DFT results

MACE-MPA-0 (machine-learned potential) gives orthorhombic PtV₅ in No. 65 a lowest optical-branch frequency at the BZ center (negative for an imaginary mode) of 110.2 cm^-1.

HISS gives wurtzite ZnO in P63mc (+1% uniaxial strain along [11-20]) a calculated smallest valence-to-conduction band gap at the same k-point of 3.458 eV, an energy difference ΔE with respect to the unstrained lattice of 0.515 meV/atom and a longitudinal stress in uniaxial tension (+) or compression (−) of 1.413 GPa. When unstrained ZnO (P63mc) is measured, the band gap is 3.37 eV (300 K).